First-principles data

According to DFT-PBE, SrMgH4 in Cmc21 (at 2 GPa) has a calculated band gap Eg of 2.6 eV.

According to HSEsol, N3 Nb2 Ti1 in P-3m1 has a calculated band gap Eg of 0.0 eV.

According to DFT-HSE06, Na1 Se3 Ta1 in R3c has a calculated band gap Eg of 1.1 eV.

According to DFT-PBEsol, Au1 Ge2 Sb1 Te5 in P3m1 (+2% equibiaxial strain in (0001), other strain components zero) has a calculated band gap Eg of 0.0 eV.

At the HSE06@PBE level, Li7NbO6 in R3 (+2% biaxial strain in the (0001) plane, other dimensions held) shows a calculated band gap Eg of 5.8 eV.

At the PBE+D3 level, CsCl-type LuHg in Pm-3m shows a calculated band gap Eg of 0.0 eV.

According to HSE06@PBE, ferroelectric LiTaO3 in R3c ((11-20) biaxial strain, ε = -2.4%) has a calculated band gap Eg of 5.8 eV. When unstrained LiTaO3 (R3c) is measured, the band gap is 4.7 eV.

At the HSE06@PBE level, Au1 H4 K3 O4 in Imm2 shows a calculated band gap Eg of 1.4 eV.

According to DFT-PBEsol, Cu1 H3 Zn1 in Pm-3m has a calculated band gap Eg of 0.0 eV.

According to PBE+SOC, Nb2 Ta1 W2 in I4/mmm (cell parameters taken from TaW2Mo2) has a calculated band gap Eg of 0.0 eV.

According to DFT (LDA), Mo1 S1 Se3 V1 in P3m1 (at p = 1 GPa) has a calculated band gap Eg of 0.0 eV.

At the DFT-PBEsol level, AlPb2TaO6 in Pmm2 (on the lattice of ScPb2TaO6) shows a calculated band gap Eg of 2.6 eV.

At the PBE+SOC level, cubic perovskite AgNbO3 shows a calculated band gap Eg of 1.4 eV. In the lab, AgNbO3 (phase not stated) shows a band gap of 2.7 eV.

According to DFT-PBEsol, In3 Mg5 in P3m1 has a calculated band gap Eg of 0.0 eV.

At the PBE0@PBE level, GaAlN2 in R3m (-1.5% uniaxial strain along [11-20]) shows a calculated band gap Eg of 4.6 eV.

According to MS2, Ge1 O6 Pb2 Zr1 in Amm2 (cell parameters taken from Pb2ZrSnO6) has a calculated band gap Eg of 1.8 eV.